Simulation summary

formula; symmetry; case; method; average nearest-neighbour interatomic distance [Å]; film thickness t from the outermost nuclear positions [Å]; minimum interatomic distance [Å]
In1 S1 Te1(110) surface; Cmcm; d_slab = 11.3 Å; PBEsol; 2.640; 10.53; 2.482